At the DD-PBE0 on HSE06 geometries level, La on Hf's site next to a vacancy of O in HfO2 (space group Pca21) (charge 0, spin 1/2, on the O site with 3 Hf at a mean 2.10 Å, about C1 symmetry, nucleus: Hf with 7 O at 2.02 to 2.26 Å, 3.5 Å from the atom with the most spin) (remark: hardly checked against measurements for such a metal; the electron may be partly the host's own; the orbital term is left out, and may be large; the isotropic part lacks core polarization) shows a Hf-177 isotropic HFCC of 22.5 MHz and a ¹⁷⁷Hf anisotropic hyperfine parameter b (A∥ = a + 2b) of 0.75 MHz. At the optB88-vdW//rev-vdW-DF2 level, the Si₃H₈* → SiH₃SiH₂SiH₂* + H* step on Si-terminated NbSi₂(10-12) at a CH₃ precoverage of 7.8 nm⁻² (surface cell area 1.53 nm²) (remark: the same calculation in rev-vdW-DF2 missed its lab check on clean surfaces' barriers; the surface itself rearranges; may include a further rebuilding of the surface; getting through the layer probably has a higher barrier; it binds differently on the clean surface) shows a ΔETS relative to the clean surface (gas-phase reference for both) of 0.75 eV. According to PBEsol on HSE06 geometries, Sb on Ga's site in zinc-blende GaP (space group F-43m) (charge -1, spin 1/2, about C3v symmetry, nucleus: P with 3 Ga at 2.33 to 2.34 Å, 2.99 Å from the atom with the most spin) (remark: the isotropic part lacks core polarization; in a test radical the isotropic part was over 25% off the all-electron value) has a ³¹P Fermi contact hyperfine constant of 448 MHz and a dipolar ³¹P hyperfine coupling T (A∥ = A_iso + 2T) of 26.0 MHz. At the HSE06 level, the complex formed by Be substituting for In and O substituting for P in cubic indium phosphide (space group F-43m, no. 216) (lowest formation energy configuration for each q) shows a (0/+2) charge transition level above the VBM of 0.28 eV, a d(ET − EV)/dp, +2/0 level of -149 meV/GPa and a pressure coefficient of EC − ε(+2/0) of 238 meV/GPa. At the LC-ωPBE-D3(BJ)/SMD//B3LYP-D4 with no outer waters level, the aqueous conversion of [Te(C2H3O2)(OH)3(H2O)] (distorted square pyramidal, singlet, ligand bound by 1 carboxyl O) to [TeO(C2H4O2)(OH)2] (seesaw, singlet, ligand bound by 1 carboxyl O, protonated at carboxyl O) (balanced by liquid water; ligand, in any protonation state: acetate) (remark: not checked against measurements) shows a standard Gibbs free energy change at 25 °C of -5.6 kJ/mol. According to ωB97X-D3(BJ), an intermediate along the protonolysis pathway PtHF₅(g) + H₂(g) → PtH₂F₄(g) + HF(g) (triplet, whose only reacting bonds are the old Pt-F and the new H-F) has a Pt-F internuclear distance for the bond broken in going from reactants to products of 2.39 Å, a Mayer bond order of the Pt–F bond broken in the reaction of 0.12, an interatomic distance for the H–H bond that undergoes cleavage of 6.20 Å, a Mayer bond order of the hydrogen–hydrogen bond that breaks during the reaction of 0.00, a r_Pt–H (bond formed during the reaction) of 5.68 Å and a Mayer bond order of the Pt–H bond formed in the reaction of 0.00. According to r2SCAN, a Ga atom (bonded to 4 O; 3.24 Å from the defect) at interstitial H (charge -1; as a hydroxyl; nearest metals In at 2.6 Å, In at 2.6 Å, In at 3.0 Å, In at 3.0 Å and Ga at 3.2 Å) in amorphous In-Ga oxide (In:Ga = 3:1) (remark: such values missed their lab check; a learned potential made the glass; it may ionize in a larger cell; metals trap two of the electrons, and in HSE06 such forms are almost never as stable as charge +1; includes a lasting rearrangement of the glass) has a ⁷¹Ga QCC (C_Q) of 25.1 MHz and a quadrupolar asymmetry of 0.27. At the harmonic transition-state theory on RPBE//rev-vdW-DF2 level, N₂H₄(ad) → NH₂NH(ad) + H(ad) on Cp/Rh(111) (Cp precoverage 1.9 × 10¹⁴ cm⁻²) (surface cell area 1.57 nm²) shows a log10(kf/s⁻¹) at 200 °C of 2.9, a log10(kf/s⁻¹) at 300 °C of 4.5, a log10(kf/s⁻¹) at 400 °C of 5.6 and a 300 °C reverse rate constant per site at unit coverages, log10(k/s⁻¹) of 4.2. According to HSE06, Ca on Ga's site next to Ti on Ga's site in beta-Ga2O3 (space group C2/m) (charge +1, spin 1/2, on the Ga site with 6 O at a mean 2.00 Å and the Ga site with 6 O at a mean 2.00 Å, about C1 symmetry, nucleus: Ga with 6 O at 1.93 to 2.07 Å, 2.07 Å from the atom with the most spin) (remark: the isotropic part lacks core polarization) has a smallest-magnitude principal value of the ⁶⁹Ga hyperfine tensor of -42.9 MHz, a ⁶⁹Ga principal hyperfine coupling constant (second largest in magnitude) of -43.7 MHz and a ⁶⁹Ga principal hyperfine coupling constant (largest in magnitude) of -45.0 MHz. According to rev-vdW-DF2, an ordered monolayer of the thiol C12H23F3S (R-SH → RS* + H*, R = 12,12,12-trifluorododecyl, H* on a surface anion) on clean AlN(10-10) (grafting density 3.24 molecules/nm², 1 per simulation cell) (remark: this kind of calculation missed its lab check; such changes were mostly too negative) has a coating-induced vacuum level shift without band bending of -0.02 eV. According to r2SCAN ΔSCF, the complex formed by Ca substituting for Y and Zr substituting for Y in C-type yttrium oxide (charge 0, on the Y site with 6 O at 2.28 Å and the Y site with 6 O at 2.25 to 2.33 Å, atom: O with 1 Zr at 2.06 Å, 2 Y at 2.28 to 2.37 Å and 1 Ca at 2.46 Å, 2.1 Å from the defect) (remark: such values missed their lab check) has an EB(O 1s) − EB(O 1s, perfect crystal) of 0.16 eV, an initial-state O 1s binding-energy shift with respect to the pristine crystal of 0.23 eV and a screening contribution to the O 1s binding-energy shift with respect to the pristine crystal of -0.07 eV. According to rev-vdW-DF2//r2SCAN+rVV10, the reaction Hf* + 4 F* + 4 SiH4(g) → Hf vacancy + HfH4(g) + 4 SiH3F(g) at a top Hf atom (originally bonded to 6 F; already out on the surface, 6.3 Å from its lattice site) on surface-fluorinated monoclinic HfO₂(-111) (F coverage: 18.3 atoms/nm²) (restructured surface, 1.31 nm² supercell) (remark: r2SCAN+rVV10 missed its lab check on which materials etch; the last uptake includes an O atom's return to its site; the surface has many rebuilt forms, and lower ones may exist; the surface is metastable, as it has a lower form) has an overall ΔE per removed atom of 7.03 eV. According to r2SCAN ΔSCF on HSE06 geometries, an Al atom (bonded to 3 O at 1.74 to 1.80 Å and 1 N at 1.80 Å; bonded to the added N; 0.4 Å into the amorphous Al2O3 from the interface) at an O vacancy with added N (charge -1; 0.1 Å into the amorphous In3GaZn2O8 from the interface) in a stack of amorphous Al₂O₃/amorphous In₃GaZn₂O₈ heterostructure (remark: atoms' shifts narrowly missed their lab check; one small model of the interface; the frozen core made Al's shifts 12% off in test molecules) has an Al 2p XPS peak shift toward higher binding energy from the average position inside the amorphous Al₂O₃ before the defect is introduced of -0.99 eV. According to PBEsol on HSE06 geometries, K at an interstitial site in quartz (silica) (space group P3₂21, no. 154) (charge 0, spin 1/2, about C1 symmetry, nucleus: O with 2 Si at 1.60 to 1.62 Å, 3.32 Å from the atom with the most spin) (remark: this charge is never the stable one) has an isotropic hyperfine parameter a for ¹⁷O of -11.0 MHz, an electron–nuclear dipolar coupling constant T for ¹⁷O (A∥ = A_iso + 2T) of -0.71 MHz, an electric quadrupole interaction constant eQV_zz/h of O-17 of -5.16 MHz and a spin density integrated over the atom's Voronoi cell of 0.014 electrons. According to r2SCAN on HSE06 geometries, Be on Ga's site next to Mg on Ga's site in wurtzite GaN (space group P63mc) (charge -1, spin 1/2, about C1 symmetry, nucleus: Ga with 4 N at 1.94 to 1.96 Å, 3.44 Å from the atom with the most spin) has a spin density integrated over the atom's Voronoi cell of -0.003 electrons. At the RPBE//r2SCAN+rVV10 level, the reaction Si-H* + V(NMe2)4 → Si-V(NMe2)3* + HNMe2 (ligand exchange on a hydrogen-ended surface) on Si(100)-(2×1), with one H on each dimer atom (1.18 nm² cell) (remark: not checked against measurements) shows a binding energy before reaction (negative if bound) of 0.65 eV, a ΔE_rxn from the separated reactants to the separated products of 0.69 eV, a reaction energy from separated reactants to adsorbed products, before desorption of 1.75 eV and a desorption energy of the volatile product of -1.06 eV. At the PBEsol level, the band of the antisymmetric Si-Cl stretch of Cl bonded to Si (2 modes per cell) at the reacting site after the step O-H* + O-Si(SiCl3)Cl2* → (O)2Si(SiCl3)Cl* + HCl (earlier: Si2Cl6 binds at O-H and loses Cl as HCl; SiCl3 = trichlorosilyl) on amorphous InGaZnO₄ surface carrying 6.9 × 10¹⁴ OH/cm² (cell area 1.2 nm²) (remark: one small patch, and a learned potential made the glass; another conformer than in r2SCAN+rVV10; the product may have lower forms) shows a mean bond distance of the stretching bonds of 2.054 Å. According to rev-vdW-DF2, adsorbed CH₃C(CH₂)NH₂ on the Al/Cu-terminated (001) facet of the η2 phase of CuAl (lattice parameters a > c > b) has a smallest bond length between C of the adsorbate and Al of the surface of 2.04 Å, a smallest bond length between N of the adsorbate and Al of the surface of 2.04 Å, a longest intra-adsorbate C-C bond length of 1.54 Å and a r(C–N) within the adsorbate of 1.54 Å. At the RPBE ΔSCF on r2SCAN+rVV10 geometries level, an O atom (bonded to C and Al, and to W of the surface) of intact adsorbed AlMe2(OiPr) on pristine W(110) (adsorbate coverage of 0.88 per nm²) (remark: not checked against measurements; at best metastable, as a reacted form is lower) shows a core-level O 1s binding-energy shift (relative to O bonded to C and Al in gaseous AlMe2(OiPr), after adding the adsorbate-free surface's work function) of -0.34 eV. According to binary-encounter-Bethe (BEB) theory on G0W0 levels//ωB97X-D3(BJ), gaseous InMe2(AsH3) (name: (arsine)dimethylindium) (remark: not checked against measurements) has an electron energy at which the ionization cross section peaks of 64 eV. According to ωB97M-V with measured sublimation enthalpies, the reaction MoCp2Cl2(g) + 5/4 HCOOH(g) → Mo(s) + 7/4 CpH(g) + 5/2 CO(g) + 2 HCl(g) (remark: this method missed its lab check) has an enthalpy of reaction at 298 K of 2.26 eV. At the PBEsol level, perovskite-phase BaZrO₃ with 2 nitrogen substituted for oxygen and 1 oxygen vacancy for every 8 formula units (unstressed, most stable arrangement identified, Pm space group, pseudo-cubic notation with a ≤ b ≤ c) (remark: the same calculation in r2SCAN+rVV10 missed its lab check; functionals disagree on whether it's polar; the cell is polar, so this may be a frozen ferroelectric's response; its symmetry isn't settled) shows a soft-mode wavenumber along a of 111 cm^-1, a soft-mode wavenumber along b of 116 cm^-1, a soft-mode wavenumber along c of 93 cm^-1, a proportion of the ionic dielectric response along a arising from the soft phonon of 0.13, a relative weight of the soft mode in the phonon part of the permittivity (E ∥ b) of 0.10 and a ratio of the soft-mode dielectric strength to the ionic permittivity along c of 0.25. According to PBEsol on HSE06 geometries, Zr substituting for Mg in rock-salt magnesium oxide (charge 0, spin 1, about D4h symmetry, nucleus: O with 5 Mg at 1.98 to 2.12 Å and 1 Zr at 2.28 Å, 2.28 Å from the atom with the most spin, mean of 2 alike) (remark: a mean over unlike nuclei or directions) has an isotropic hyperfine parameter a for ¹⁷O of -3.46 MHz, an electron–nuclear dipolar coupling constant T for ¹⁷O (A∥ = A_iso + 2T) of 2.94 MHz, an electric quadrupole interaction constant eQV_zz/h of O-17 of -0.23 MHz and a spin density integrated over the atom's Voronoi cell of 0.100 electrons. According to HSE06, the complex formed by C substituting for N and a N vacancy in β-silicon nitride (3-fold Si-coordinated N site (mean distance 1.74 Å) and 3-fold Si-coordinated N site (mean distance 1.74 Å), total magnetic moment 1 μB for q = -1 and 0 μB for q = -2, metastable configuration for q = -1) (remark: the pair isn't bound at some charges) has a (-2/-1) charge transition level above the VBM of 3.53 eV and a (-2/-1) charge transition level below the CBM of 2.24 eV. At the LAK on r2SCAN geometries level, a Zn atom (bonded to 4 O; 2.93 Å from the defect) at interstitial H (charge -1; as a hydroxyl; nearest metals Zn at 2.3 Å, Zn at 2.4 Å, Zn at 2.5 Å, Ga at 2.5 Å and Zn at 2.7 Å) in amorphous Ga-Zn oxide (Ga:Zn = 1:5) (remark: such values missed their lab check; a learned potential made the glass; metals trap two of the electrons, and in HSE06 such forms are almost never as stable as charge +1; includes a lasting rearrangement of the glass) shows a ⁶⁷Zn NMR quadrupolar coupling parameter C_Q of 21.9 MHz. At the binary-encounter-Bethe (BEB) theory on Hartree-Fock orbitals with an ωB97M-V threshold level, gaseous AlH(SMe) (name: hydrido(methanethiolato)aluminium) (remark: this method missed its lab check) shows a maximum total ionisation cross section by electron impact of 10.7 Å². At the LAK on r2SCAN geometries level, an O atom (bonded to 3 In and 1 Zn at 2.02 to 2.16 Å) in amorphous InGaZnO_x (In/Ga/Zn molar ratio 10/1/1) (undefected host, quenched structure no. 6) (remark: such values missed their lab check; a learned potential made the glass; the sign means little, as η is near 1) shows a ¹⁷O quadrupole coupling C_Q (eQV_zz/h) of -1.16 MHz. According to PBE0-D3(BJ)//ωB97X-D3(BJ), RhCl₂F + HF → RhClF₂ + HCl (gas-phase protonolysis) (remark: the same calculation in ωB97M-V missed its lab check on transition metals' reaction enthalpies) has a heat of reaction ΔH at 298 K of 56.4 kJ/mol. According to r2SCAN, a complex of one nitrogen vacancy and 2 hydrogen atoms near the interface of Al₂SiO₅ on GaN(0001) (1.5 Å deep in GaN, interface 1, Ga-face (0001) GaN/Al₂SiO₅) (remark: one site in one model; the defect moves or rebonds away from this site; includes a wider rearrangement of the stack; not checked against measurements) has a binding energy (positive if bound) relative to 2 separate atoms of interstitial H 5.1 Å into the GaN (Fermi level at mid-gap of GaN) of 0.93 eV. At the HSE06 level, an O vacancy with 2 N in place of 2 O beside it near the interface of amorphous Al2O3 on amorphous SiO2 (0.6 Å into the amorphous Al2O3 from interface 1) (remark: one site in one model; involves a charge at which two N have bonded as N2 or its anion; the defect moves or rebonds away from this site; includes a wider rearrangement of the stack; an unsure charge correction; this method missed its lab check) shows a (+3/0) charge transition level above the a-Al₂O₃ VBM of 1.72 eV. According to harmonic transition-state theory on optB88-vdW//rev-vdW-DF2, the reaction AlH(Me-amd)* → Al(Me-amd)* + H* on Al/Ru-terminated RuAl(110) (Me-amd: N,N'-dimethylacetamidinate) (remark: the same calculation in rev-vdW-DF2 missed its lab check on barriers) has a log10(kf/s⁻¹) at 200 °C of 11.2, a log10(kf/s⁻¹) at 300 °C of 11.6 and a log10(kf/s⁻¹) at 400 °C of 11.9. At the r2SCAN level, cubic SrTiO3 (Pm-3m) with W on 6.25% of the Ti sites (1.0×10²¹ cm⁻³) (periodic array of neutral dopants, at the undoped r2SCAN lattice, no spin-orbit coupling) (remark: not checked against measurements) shows a calculated undoped host band gap of 2.279 eV.